Simulation summary

Task: estimate the ωB97M-V//ωB97X-D3(BJ) result for the gas-phase dissociative electron attachment e⁻ + PdMe2 → PdMe⁻ + CH3 (remark: not checked against measurements).
Answer: thermochemical threshold energy at 0 K 1.09 eV

Task: estimate the ωB97M-V//ωB97X-D3(BJ) result for the gas-phase dissociative ionization e⁻ + AsMe2(iPr) → AsMe2 + iPr⁺ + 2 e⁻ (remark: not checked against measurements).
Answer: thermochemical threshold energy at 0 K 9.76 eV

Q: What does PBE0-D3(BJ)//ωB97X-D3(BJ) give for the gas-phase dissociative electron attachment e⁻ + PbMe4 → PbMe3 + CH3⁻ (remark: not checked against measurements)?
A: The thermochemical threshold energy at 0 K is 2.44 eV.

Q: What does CCSD(T)//ωB97X-D3(BJ) give for the gas-phase dissociative ionization e⁻ + As(tBu)Cl2 → As(tBu)Cl⁺ + Cl + 2 e⁻ (remark: not checked against measurements)?
A: The thermochemical threshold energy at 0 K is 11.22 eV.